Calculated properties

compound; case; method; remark; log10 of the uptake rate on NiSi(010) over that on SiO2 (250 °C)
bare NiSi(010), in the setting Pnma, whose b is the shortest axis versus amorphous SiO2 with 4.1 OH per nm²; "initial uptake of MoCl5 after the inhibitor aniline (100 Pa; a full layer wherever it stays), at 10 Pa precursor"; transition-state theory on rev-vdW-DF2//r²SCAN+rVV10 (no better than guessing on published processes); "this method missed its lab check on sticking probabilities; first steps on ideal surfaces, not a film's selectivity; one patch of a glass that a learned potential made; the slab has a lower form; this approach missed its lab check on selectivity; uptake on NiSi(010) is rough; uptake on SiO2 may be too low"; 2.0